First-principles data

bare zinc-blende ZnS(110), etch step *Zn + *SH + HCl(g) → *Zn-Cl + H2S(g) (HCl turning SH into H2S; once the site has reacted with 1 HCl), 1.22 nm² cell by transition-state theory on RPBE//r2SCAN+rVV10 (remark: not checked against measurements; a barrierless path may exist) -> log10 r (r in s⁻¹ per free site) from the gas phase at 1 Torr, 25 °C -9.8, log10 r (r in s⁻¹ per free site) from the gas phase at 1 Torr, 250 °C -4.7, log10 r (r in s⁻¹ per free site) from the gas phase at 1 Torr, 600 °C -2.0, log10 of the surface reaction rate constant in s⁻¹ at 25 °C, from the adsorbed state -2.1
amorphous SiO₂ (1.4 free OH per nm²), ligand transfer O* + CH3COCl → O-CO(CH3)* + Cl*, which hands Cl to a top Si atom (originally bonded to 4 O), 1.45 nm² surface cell by transition-state theory on RPBE//r2SCAN+rVV10 (remark: not checked against measurements; a higher saddle may lie on the way; a lower path may exist; one patch of a glass that a learned potential made; the barrier may be largely the molecule's release from another site; the site is in a strained three-membered ring; the surface is metastable, as it has a lower form) -> log10 r (r in s⁻¹ per free site) from the gas phase at 1 Torr, 150 °C -20.7, log10 r (r in s⁻¹ per free site) from the gas phase at 1 Torr, 250 °C -16.7, log10 r (r in s⁻¹ per free site) from the gas phase at 1 Torr, 350 °C -14.0
H-covered 3C-SiC(001)(2×1), reaction AlCH3(g) + H* → AlH(CH3)* (insertion in a surface bond) at a surface Si atom, 1.52 nm² surface cell by transition-state theory on ωB97M-V//r2SCAN+rVV10 (remark: not checked against measurements) -> log10 r (r in s⁻¹ per free site), from the gas phase at 1 Torr and 1100 °C -0.1, log10 r (r in s⁻¹ per free site), from the gas phase at 1 Torr and 1350 °C 0.4, log10 r (r in s⁻¹ per free site), from the gas phase at 1 Torr and 1600 °C 0.8
LaCl₃(101̄0), ligand transfer Cl* + HCOOH → HCOO* + HCl, which hands HCOO to a top La atom (originally bonded to 8 Cl), 1.96 nm² surface cell by transition-state theory on r2SCAN+rVV10 (remark: this method missed its lab check on barriers) -> log10 r (r in s⁻¹ per free site) from the gas phase at 1 Torr, 250 °C -0.4, log10 r (r in s⁻¹ per free site) from the gas phase at 1 Torr, 350 °C -0.1, log10 of the surface reaction rate constant in s⁻¹ at 150 °C, from the adsorbed state -1.9, log10 of the surface reaction rate constant in s⁻¹ at 250 °C, from the adsorbed state 0.8, log10 of the surface reaction rate constant in s⁻¹ at 350 °C, from the adsorbed state 2.7
β-Si₃N₄(101̄0) surface with 4.5 NH₂ groups and 4.5 NH groups per nm², etch step (*N)2SiF2 + H2O(g) → (*N)SiF2(OH) + *NH (H2O breaking the Si-N back bond; once the site has reacted with 1 HF), 1.32 nm² surface cell by transition-state theory on RPBE//r2SCAN+rVV10 (remark: r2SCAN+rVV10 missed its lab check on barriers; a lower path may exist) -> log₁₀ of the barrier-crossing rate (s⁻¹ per free site) from the gas phase at 250 °C and 1 Torr -14.3, log₁₀ of the barrier-crossing rate (s⁻¹ per free site) from the gas phase at 600 °C and 1 Torr -7.8, log10 k (k in s⁻¹, reaction from the adsorbed state, 25 °C) -20.3, log10 k (k in s⁻¹, reaction from the adsorbed state, 250 °C) -6.6
a-HfOF₂, ligand transfer F* + SiCl2(CH3)2 → Cl* + SiFCl(CH3)2, which hands Cl to a top Hf atom (originally bonded to 6 F), 1.39 nm² surface cell by transition-state theory on HSE06-D3(BJ)//r2SCAN+rVV10 (remark: r2SCAN+rVV10 missed its lab check on barriers; one site of one small amorphous model; the barrier may be largely the molecule's release from another site) -> log10 r (r in s⁻¹ per free site) from the gas phase at 1 Torr, 150 °C -2.7, log10 r (r in s⁻¹ per free site) from the gas phase at 1 Torr, 250 °C -2.2, log10 r (r in s⁻¹ per free site) from the gas phase at 1 Torr, 350 °C -1.8, log10 of the surface reaction rate constant in s⁻¹ at 150 °C, from the adsorbed state -0.8, log10 of the surface reaction rate constant in s⁻¹ at 250 °C, from the adsorbed state 1.6, log10 of the surface reaction rate constant in s⁻¹ at 350 °C, from the adsorbed state 3.3
Si(110) with a single fluorine atom chemisorbed on each first-layer silicon atom, etch step F2(g) → F (on a further Si) + F (on the site's neighbour Si), with the surface's Si-Si parted (the first reaction of F2 near the Si-Si chain bond of (*Si)(*SiF)2SiF), 1.25 nm² surface cell by transition-state theory on HSE06-D3(BJ)//r2SCAN+rVV10 (remark: r2SCAN+rVV10 missed its lab check on barriers; a lower path may exist; another bond may react more easily) -> log₁₀ of the barrier-crossing rate (s⁻¹ per free site) from the gas phase at 25 °C and 1 Torr -1.3, log₁₀ of the barrier-crossing rate (s⁻¹ per free site) from the gas phase at 250 °C and 1 Torr 0.8, log₁₀ of the barrier-crossing rate (s⁻¹ per free site) from the gas phase at 600 °C and 1 Torr 2.2
Ge(111) saturated with one H on every outermost Ge atom, reaction Ge-H* + WF6 → Ge-WF5* + HF (ligand exchange on a hydrogen-ended surface), 1.25 nm² surface cell by transition-state theory on HSE06-D3(BJ)//r2SCAN+rVV10 (remark: not checked against measurements) -> log10 r (r in s⁻¹ per free site), from the gas phase at 1 Torr and 100 °C -16.7, log10 r (r in s⁻¹ per free site), from the gas phase at 1 Torr and 200 °C -12.8, log10 r (r in s⁻¹ per free site), from the gas phase at 1 Torr and 300 °C -10.3, log10 r (r in s⁻¹ per free site), from the gas phase at 1 Torr and 400 °C -8.4